First-principles data

Q: What does DFT (r2SCAN) give for hexagonal Ca1 Ga2 (P63/mmc) (DFT-r2SCAN optimised crystal structure)?
A: The ballistic conductance per unit area across the (0001) plane is 0.0642 ×10¹⁵ S/m², the ballistic conductance per unit area across the (10-10) plane is 0.100 ×10¹⁵ S/m², the ballistic conductance per unit area across the (11-20) plane is 0.101 ×10¹⁵ S/m² and the ballistic conductance per unit area across the (10-11) plane is 0.0938 ×10¹⁵ S/m².